{"formula": "Ca4 Mg4 S1 Se1 Te6", "sg": "Pm, monoclinic", "xc": "r²SCAN", "remark": "doubtful: the cell and its end members may not have kept one structure", "mixing energy relative to Mg8SeSTe6 and Ca8SeSTe6 in the Pm structure [meV/atom]": 36.88}
{"formula": "Ca1 Ge2 Ir2", "sg": "I4/mmm, tetragonal", "xc": "HISS", "DOS near EF (about ±0.2 eV) [states/eV per atom]": 0.446}
{"formula": "Al4 Cu2 Ru1", "sg": "I4/mmm, tetragonal", "xc": "PBEsol", "volume per atom [Å³ per atom]": 14.4}
{"formula": "Na2 Pt1", "sg": "Fm-3m, cubic", "xc": "HSE06", "density [g/cm^3]": 5.092, "mean distance to the closest neighbouring atom [Å]": 2.945, "unit cell dimension a [Å]": 6.800, "mean bond length between the Na site and its 4 nearest neighbours [Å]": 2.945}
{"formula": "C54 titanium disilicide", "sg": "Fddd, orthorhombic", "case": "-2.4% biaxial strain parallel to (001)", "xc": "PBEsol+DMFT", "largest long-lived d-shell local moment in the paramagnetic state [μB]": 0.086, "largest instantaneous d-shell magnetic moment [μB]": 1.642, "quasiparticle mass renormalisation": 1.093}
{"formula": "In3AlPNSb2", "sg": "Pm", "xc": "MACE-MPA-0 (machine-learned potential)", "Debye temperature derived from elastic moduli [K]": 219.8}
{"formula": "Bi4 K1 Rb3 Sr4", "sg": "I4mm, tetragonal", "xc": "PBEsol", "remark": "without LO-TO splitting", "highest optical phonon frequency at Γ [cm^-1]": 143}
{"formula": "hexagonal Mn3Ge", "sg": "P63/mmc", "case": "-0.75% uniaxial strain along [0001]", "xc": "MACE-MPA-0 (machine-learned potential)", "volume per atom [Å³ per atom]": 11.8}